Compound & System & Functional & Remark & Hf 4f7/2 BE (vs. E$_{vac}$ of the adsorbate-free surface, one-point calibration to experiment) [eV] \\
\hline
bare a-HfO$_2$ & surface Hf atom (bonded to 5 O, and to Br of the adsorbate; 1.7 Å below the adsorbate-free surface's top heavy atom) beside reacted HBr (split into Br (on Hf) and H (on O)), coverage 0.84 per nm² & r²SCAN ΔSCF on r²SCAN+rVV10 geometries & its lab check passed, but had no case like this; one small patch, and a learned potential made the glass; its calibration, in a metal, may not carry over; other products may be lower; less sure for a transition metal in a compound & 22.04 \\